{"formula": "Zn3Ti2Hf", "sg": "P-3m1", "xc": "DFT-r2SCAN", "shortest Ti–Zn distance [angstrom]": 2.70, "shortest Hf–Zn distance [angstrom]": 2.76}